## alpha-quartz silicon dioxide, oxygen divacancy (V_O–V_O)
HSE06 hybrid DFT results
metastable charge-state transition level (0/+) referenced to the VBM: 2.07 eV
metastable charge-state transition level (0/+) under the CBM: 5.71 eV

## tetragonal hafnium orthosilicate (HfSiO4) (I41/amd), complex of a substitutional aluminum impurity at the silicon site and a substitutional nitrogen impurity at the oxygen site (Al_Si–N_O)
HSE06 hybrid DFT results
remark: the host may rearrange around Al_Si–N_O(+2)
metastable charge-state transition level (+/2+) referenced to the VBM: 2.90 eV
metastable charge-state transition level (+/2+) under the CBM: 4.34 eV

## bixbyite In2O3 (Ia-3), Ga on In's site next to a vacancy of In
r2SCAN meta-GGA results
metastable charge-state transition level (2−/−) referenced to the VBM: 1.60 eV
metastable charge-state transition level (3−/2−) referenced to the VBM: 1.31 eV

## alpha-quartz GeO2 (P3121), F on O's site
HSE06 hybrid DFT results
metastable charge-state transition level (0/+) referenced to the VBM: 4.69 eV
metastable charge-state transition level (0/+) under the CBM: 0.78 eV
metastable charge-state transition level (−/0) referenced to the VBM: 3.80 eV
metastable charge-state transition level (−/0) under the CBM: 1.67 eV

## monoclinic zirconium oxide (P21/c), complex of a substitutional aluminum impurity at the zirconium site and a substitutional nitrogen impurity at the oxygen site (Al_Zr–N_O)
r2SCAN meta-GGA results
remark: Al_Zr–N_O(+6) has rearranged away from the named sites; Al_Zr–N_O(+6) may not be converged
metastable charge-state transition level (5+/6+) referenced to the VBM: 0.33 eV

## hexagonal La2O3 (P-3m1), Ge on La's site next to N on O's site
HSE06 hybrid DFT results
remark: the host may rearrange around Ge_La–N_O(-2)
metastable charge-state transition level (2−/−) referenced to the VBM: 3.07 eV
metastable charge-state transition level (2−/−) under the CBM: 2.23 eV
metastable charge-state transition level (3−/2−) referenced to the VBM: 4.76 eV
metastable charge-state transition level (3−/2−) under the CBM: 0.54 eV

## baddeleyite-type hafnium dioxide, complex of a substitutional lanthanum impurity at the hafnium site and the copper interstitial (La_Hf–Cu_i)
r2SCAN meta-GGA results
metastable charge-state transition level (−/0) referenced to the VBM: 4.34 eV
metastable charge-state transition level (2−/−) referenced to the VBM: 3.98 eV

## alpha-aluminium oxide, complex of a substitutional germanium impurity at the aluminum site and a substitutional hafnium impurity at the aluminum site (Ge_Al–Hf_Al)
HSE06 hybrid DFT results
metastable charge-state transition level (+/2+) referenced to the VBM: 5.22 eV
metastable charge-state transition level (+/2+) under the CBM: 2.89 eV
metastable charge-state transition level (0/+) referenced to the VBM: 4.19 eV
metastable charge-state transition level (0/+) under the CBM: 3.92 eV

## monoclinic gallia, complex of interstitial oxygen and interstitial oxygen (O_i–O_i)
HSE06 hybrid DFT results
metastable charge-state transition level (+/2+) referenced to the VBM: 1.34 eV
metastable charge-state transition level (+/2+) under the CBM: 2.84 eV
metastable charge-state transition level (0/+) referenced to the VBM: 1.33 eV
metastable charge-state transition level (0/+) under the CBM: 2.85 eV
metastable charge-state transition level (−/0) referenced to the VBM: 3.23 eV
metastable charge-state transition level (−/0) under the CBM: 0.95 eV

## α-SnO (P4/nmm), Y on Sn's site next to Y on Sn's site
r2SCAN meta-GGA results
metastable charge-state transition level (+/2+) referenced to the VBM: 0.20 eV
metastable charge-state transition level (0/+) referenced to the VBM: 0.12 eV

## β-Si3N4 (P63/m), O on N's site next to P on Si's site
HSE06 hybrid DFT results
metastable charge-state transition level (2−/−) referenced to the VBM: 4.25 eV
metastable charge-state transition level (2−/−) under the CBM: 1.52 eV

## 4H-carborundum, complex of a substitutional boron impurity at the carbon site and a substitutional scandium impurity at the silicon site (B_C–Sc_Si)
HSE06 hybrid DFT results
remark: B_C–Sc_Si(+3) can rearrange into a lower defect; B_C–Sc_Si(+3) has rearranged away from the named sites; B_C–Sc_Si can rearrange into a lower defect
metastable charge-state transition level (2+/3+) referenced to the VBM: 0.29 eV
metastable charge-state transition level (2+/3+) under the CBM: 2.85 eV

## cubic gallium(III) phosphide, complex of a substitutional oxygen impurity at the phosphorus site and a phosphorus vacancy (O_P–V_P)
HSE06 hybrid DFT results
remark: the host may rearrange around O_P–v_P(0); O_P–v_P can rearrange into a lower defect
metastable charge-state transition level (0/+) referenced to the VBM: 0.67 eV
metastable charge-state transition level (0/+) under the CBM: 1.57 eV

## wurtzite AlN (P63mc), B on Al's site next to interstitial H
HSE06 hybrid DFT results
metastable charge-state transition level (0/+) referenced to the VBM: 4.36 eV
metastable charge-state transition level (0/+) under the CBM: 1.24 eV
metastable charge-state transition level (−/0) referenced to the VBM: 3.51 eV
metastable charge-state transition level (−/0) under the CBM: 2.09 eV

## monoclinic hafnium zirconate (HfZrO4) (Pc), complex of a substitutional yttrium impurity at the hafnium site and the hydrogen interstitial (Y_Hf–H_i), an ordered alloy
HSE06 hybrid DFT results
metastable charge-state transition level (−/0) referenced to the VBM: 5.38 eV
metastable charge-state transition level (−/0) under the CBM: 0.20 eV
metastable charge-state transition level (2−/−) referenced to the VBM: 2.66 eV
metastable charge-state transition level (2−/−) under the CBM: 2.93 eV

## anatase TiO2 (I41/amd), vacancy of Ti next to interstitial H
HSE06 hybrid DFT results
remark: the host may rearrange around v_Ti–H_i(0)
metastable charge-state transition level (−/0) referenced to the VBM: 1.93 eV
metastable charge-state transition level (−/0) under the CBM: 1.72 eV